First-principles data

With optB86b-vdW, we obtain for a SnS2-supported ZrSSe layer (Se-Zr-S upward) in AbC BaC registry (stacking written from the bottom layer up, anion sites capitalized, lattice mismatch fully accommodated by strain) (remark: not checked against measurements; sensitive to the choice of valence shells) an energy relative to AbC AcB stacking of -10.19 meV per unit cell and an interlayer spacing between the facing atomic planes of 2.978 Å.
Calculations on a SnS2-supported SnSSe layer (S-Sn-Se upward) in AbC BaC registry (stacking written from the bottom layer up, anion sites capitalized, lattice mismatch fully accommodated by strain) with LDA (remark: not checked against measurements) yield an energy relative to AbC AcB stacking of -6.83 meV per unit cell, an interlayer spacing between the facing atomic planes of 2.719 Å, an electrostatic potential step (vacuum above minus below) of 255.2 mV, an interlayer shear mode of rigid layers of 23.2 cm-1 and an interlayer breathing mode of rigid layers of 33.8 cm-1.